Simulation summary

orthorhombic Ag3Sn / PBE / density of states within about 0.2 eV of the Fermi energy: 0.254 states/eV per atom
TaTe2 (P6_3mc, no. 186), two-dimensional crystal, 1L / LDA / density of states within about 0.2 eV of the Fermi energy: 0.992 states/eV per atom
Cd2Th (P6/mmm, no. 191), (11-20) surface plane, 12.6-Å-thick slab / PBEsol (remark: doubtful) / density of states within about 0.2 eV of the Fermi energy: 0.977 states/eV per atom
In, (001) film, about 7 Å thick, with Al for the outermost In / r2SCAN (remark: doubtful) / density of states within about 0.2 eV of the Fermi energy: 0.657 states/eV per atom
In2Pd (I4/mmm, no. 139), (010) surface plane, 5.5-Å-thick slab / optB88-vdW (remark: doubtful) / density of states within about 0.2 eV of the Fermi energy: 0.397 states/eV per atom
Cu5Pt (C2/m, no. 12), (100) surface plane, 5.2-Å-thick slab / r2SCAN / density of states within about 0.2 eV of the Fermi energy: 0.399 states/eV per atom
AlGaSb2 (Cm, no. 8), (010) surface plane, 11.2-Å-thick slab / r2SCAN / density of states within about 0.2 eV of the Fermi energy: 0.260 states/eV per atom
hcp Ru, (10-10) surface plane, 11.7-Å-thick slab / PW91 / density of states within about 0.2 eV of the Fermi energy: 1.138 states/eV per atom
PtSe3TeTi (Pm, no. 6) / r2SCAN+rVV10 / density of states within about 0.2 eV of the Fermi energy: 0.123 states/eV per atom
TiCo2Mn (Fm-3m), (110) surface, 4.0 Å film / revPBE (remark: doubtful) / density of states within about 0.2 eV of the Fermi energy: 0.958 states/eV per atom / spin polarisation in the vicinity of the Fermi level: -5.75 % / largest atomic spin magnetic moment: 3.042 μ_B
fcc Co, (110) surface plane, 6.1-Å-thick slab / PBEsol / density of states within about 0.2 eV of the Fermi energy: 1.185 states/eV per atom / spin polarisation in the vicinity of the Fermi level: -74.99 % / largest atomic spin magnetic moment: 1.894 μ_B
N2NbV (Cmc2_1, no. 36) / PBEsol / density of states within about 0.2 eV of the Fermi energy: 0.148 states/eV per atom